Calculated properties

Crystal	Case	Method	Remark	Isotropic Si-29 hyperfine coupling of the atom with the most spin (charge state +1) [MHz]
O vacancy decorated with 2 H atoms in the interfacial region of HfSiO4 on Si(001)	a-HfSiO4 region, 0.4 Å from interface 1 (top face of Si(001) facing HfSiO4)	HSE06	one site in one model; this method missed its lab check	-41.2